DFT results

AM05 predicts that sulfur replacing arsenic in AlIn₃AsSb₃ (P3m1, No. 156) (1-in-4 replacement) has an electronic density of states near the Fermi level (within about 0.4 eV) of 0.112 states/eV per atom.
DFT (LDA) predicts that gold replacing iridium in IrCr₄Mo (F4̄3m, No. 216) (1-in-4 replacement) has an electronic density of states near the Fermi level (within about 0.4 eV) of 0.931 states/eV per atom.
DFT-PBEsol predicts that In2BP3 (I-4m2) has a Hill shear modulus of 40.80 GPa, a Young's modulus (Voigt–Reuss–Hill average) of 105.8 GPa, an elastic modulus C11 of 142.6 GPa, an elastic modulus C12 of 40.55 GPa and an elastic modulus C13 of 66.10 GPa.
DFT-r2SCAN gives B4P2AsSb (R3m) a mean atomic volume of 13.7 Å³/atom.
DFT-r2SCAN gives Te substituting for Ni (site 2 of 2) in La4Ni3O8 (I4/mmm) (1 in 6) an electronic density of states near the Fermi level (within about 0.4 eV) of 0.123 states/eV per atom, a spin polarization ratio near the Fermi energy of -9.83 %, a cell spin magnetic moment of 4.021 μB and a maximum site-projected spin moment of 0.870 μB.
DFT-HSE06 gives a neutral oxygen-site vacancy (site 3 of 8) in Zr₄Sr₃BaO₁₂ (Pm, No. 6) (40-atom simulation cell) a calculated largest gap near E_F of 3.742 eV and a calculated energy gap between occupied and unoccupied states of 1.325 eV.
HISS predicts that the (112̄0) facet of Au₂GeSb (R3̄m, No. 166) (4.0 Å slab) (remark: doubtful) has an E_vac − E_F of 4.46 eV.
BEEF-vdW gives Pd₂PtHf (I4/mmm, No. 139) an electronic density of states near the Fermi level (within about 0.2 eV) of 0.384 states/eV per atom and a ⟨v_F⟩ of 4.965 10⁵ m/s.
MACE-MPA-0 (machine-learned potential) predicts that Sc3Bi2Te (C2/c) has a mean atomic volume of 26.8 Å³/atom.
HISS predicts that the (111) facet of Cs₂PoAt₆ (Fm3̄m, No. 225) (6.9 Å slab) has an ionization potential (IP) of 6.34 eV.
LAK predicts that Li substituting for Ta in KTaO3 (Pm-3m) (1 in 8) has a cell spin magnetic moment of 4 μB and a maximum site-projected spin moment of 0.425 μB.
DFT-r2SCAN gives neutral iridium on the tellurium site in IrAsTe (P2₁3, No. 198) (48-atom simulation cell) a cell spin magnetic moment of 1 μB and a maximum site-projected spin moment of 0.441 μB.